Simulation summary

When the recoil ejection of Si from the surface of Si(100)-(2×1), with one H on each dimer atom (kick along the outward normal to the Si atom, which has 4 Si-Si bonds to the surface and lies 2.61 Å below the highest atom, 1.18 nm² cell at 0 K) is calculated with PBEsol on r2SCAN geometries (remark: the same calculation in r2SCAN missed its lab check on differences between elements' cohesive energies), the frozen-atom removal energy (to take neutral Si far away with every atom frozen) is 9.27 eV.